Computed values

LiCaIrH6 (F-43m) by PBEsol → effective mass of electrons 0.49 mₑ
LiScS2 (P-3m1) by LDA → formation energy -2.08 eV per atom
tetragonal RuB (I4_1md) by PBEsol → ab-plane ρ × λ 9.384 10⁻¹⁶ Ω m², c-axis resistivity scaling figure of merit (ρ0λ) 9.969 10⁻¹⁶ Ω m², energy relative to the P-6m2 phase 77.08 meV/atom
RbK2ScCl6 (R-3), +0.5% uniaxial strain along [11-20] by DD-PBE0 → calculated bandgap 8.19 eV
cubic RaHfO3 (Pm-3m) by PBEsol → ν (Hill average) 0.239, longitudinal sound velocity vl (polycrystalline) 5.499 km s⁻¹, aggregate shear-wave velocity VS 3.220 km s⁻¹, Debye temperature derived from elastic moduli 433.2 K
Hf2TiCN2 (Imm2) by WC → DOS near EF (about ±0.2 eV) 0.314 states/eV per atom
monoclinic La4TeSe3At4 (Cm) by optB86b-vdW (remark: doubtful: it includes the strain energy of another functional's geometry) → formation energy -1.72 eV per atom
monoclinic Ba4As2ClBr (P2/m) by HSE06 (remark: doubtful) → reciprocal of the direction-averaged inverse hole effective mass 1.300 mₑ
Sc3InO6 (R-3) by TM → volume 12.5 Å^3/atom
cubic CaRhCu4 (F-43m) by PET-MAD-S 1.6 (machine-learned potential) → volume 14.0 Å^3/atom
rhombohedral Al2PAs (R3m) by PET-OMat-S+D3(BJ) (machine-learned potential) → bulk elastic modulus 81 GPa
hexagonal MoN2 (P-6m2), at a pressure of 2.5 GPa by r²SCAN → relative volume change -0.735 %
SO2Cl2 (Fdd2), at 4 GPa by optB88-vdW → volume 17.3 Å^3/atom
rhombohedral Sr2AgO2Br (R-3m) by r²SCAN → formation energy -2.22 eV per atom
tetragonal ZrTiCo2Cu2In2 (P-4m2), -0.8% biaxial strain parallel to (110) by PBEsol → calculated bandgap 0.00 eV
cubic CaYCuSi (F-43m) by PBEsol+SOC → volume 20.9 Å^3/atom